DFT results

P₄ON₆ (space group Pnnm)
functional: r²SCAN
remark: without LO-TO splitting
highest phonon wavenumber at q = 0 (without LO–TO splitting): 1440 1/cm

SrZnIrO₅ (space group C2/c)
functional: r²SCAN
remark: without LO-TO splitting
highest phonon wavenumber at q = 0 (without LO–TO splitting): 798 1/cm

InTiF₆ (space group P1̄)
functional: r2SCAN+U
remark: without LO-TO splitting
highest phonon wavenumber at q = 0 (without LO–TO splitting): 610 1/cm

SrAg₂CrF₈ (space group P2/m)
functional: r2SCAN+U
remark: has imaginary modes; without LO-TO splitting
highest phonon wavenumber at q = 0 (without LO–TO splitting): 519 1/cm

ZnZr(SO₄)₃ (space group R3c)
functional: r²SCAN
remark: has imaginary modes; without LO-TO splitting
highest phonon wavenumber at q = 0 (without LO–TO splitting): 1361 1/cm

CuAu-I ordered InGaAs2 (space group P-4m2)
functional: r2SCAN+rVV10
remark: without LO-TO splitting
highest phonon wavenumber at q = 0 (without LO–TO splitting): 247 1/cm

Nb₆AlTe (space group Pm3̄)
functional: r²SCAN
remark: without LO-TO splitting
highest phonon wavenumber at q = 0 (without LO–TO splitting): 284 1/cm

PbFe(SeO₄)₂ (space group C2/m)
functional: r2SCAN+U
remark: has imaginary modes; without LO-TO splitting
highest phonon wavenumber at q = 0 (without LO–TO splitting): 920 1/cm